According to r2SCAN+rVV10, Rb3AgCu2Cl8 (P-3m1) has a Cu–Cl nearest-neighbor distance of 2.16 Å, an Ag–Cl nearest-neighbor distance of 2.61 Å and a Rb–Cl nearest-neighbor distance of 3.11 Å.
At the r2SCAN meta-GGA level, Ni7Pd5 (C2/m) shows a 3d orbital population per Ni atom (occupied states) of 8.7, a normalized first moment of the occupied Ni 3d projected density of states about E_F of -2.14 eV, a 4d orbital population per Pd atom (occupied states) of 9.3 and a normalized first moment of the occupied Pd 4d projected density of states about E_F of -3.31 eV.
At the r2SCAN meta-GGA level, Sc3Pt4In (R-3m) shows a Fermi-level density of states g(E_F) in the presence of SOC of 0.49 per eV per atom.
At the r2SCAN+rVV10 level, Sr2IBrF2 (P4mm) shows an in-plane (ab) electron effective mass of 0.42 m0 and an effective electron mass in the c direction of 1.0 m0.